* GaMoO4F (100) surface (P4/nmm), 13.6 Å film: r²SCAN mean distance to the nearest neighbour 1.807 Å, distance between the film's outermost nuclei 13.09 Å, shortest distance between two atoms 1.683 Å
* Y3ScO6 (R-3), Mo substituting for Y, 1 in 12: r²SCAN net spin moment of the cell 3 μB
* MgPtAs (110) surface (F-43m), 10.7 Å film: r²SCAN mean distance to the nearest neighbour 2.546 Å, distance between the film's outermost nuclei 8.590 Å, shortest distance between two atoms 2.463 Å
* Nb4AlC2P (11-20) surface (P-6m2), 4.8 Å film: r²SCAN work function 3.90 eV
* Ir2NiO6 (P42/mnm), (001) surface, 18.5 Å film: PBEsol+DMFT largest lasting moment of a d shell in the paramagnet 1.812 μB, largest instantaneous moment of a d shell 1.880 μB
* MgCu2P2O8 (P1), Sb(P) defect (site 2 of 2), 1 in 8: HSE calculated gap between filled and empty levels 3.669 eV, net spin moment of the cell 0.000 μB, largest spin moment on one atom 0.806 μB
* Ta4CoSi (I422), (100) surface, 6.1 Å film: GGA-PBEsol work function 3.74 eV
* Ta2B (ditantalum boride) (I4/mcm): HSE density of states within about 0.4 eV of the Fermi level 0.325 states/eV per atom
* Pt7Ni2, slab cut parallel to the (11-20) plane, about 7 Å thick ({211} on the underlying cubic axes), with Au for the outermost Pt: DFT-LDA magnetic moment 0.26 μB per atom
* CdZn4O5 (I-4): r²SCAN volume 12.6 Å³ per atom
* Ti5Nb5Mo2 (C2/m): r²SCAN lattice constant a 9.710 Å, lattice constant b 4.612 Å, lattice constant c 9.830 Å, β of the conventional cell 110.7 °
* Ba3STeSe (P2/m): rev-vdW-DF2 calculated band gap 1.68 eV
* AlB2-type niobium diboride (P6/mmm), In(Nb) defect, 1 in 8: TPSS density of states within about 0.4 eV of the Fermi level 0.359 states/eV per atom
* HfPo (001) surface (Fm-3m), 8.9 Å film: r2SCAN+SOC (remark: doubtful) density of states within about 0.2 eV of the Fermi level 1.344 states/eV per atom
* Zr4InSiC2 (P-6m2), (11-20) surface, 8.3 Å film: r²SCAN surface energy 1.97 J/m²
* Ru5Co (P-3m1): r2SCAN-L density of states within about 0.4 eV of the Fermi level 0.920 states/eV per atom, spin polarisation near the Fermi level -6.03 %, largest spin moment on one atom 1.290 μB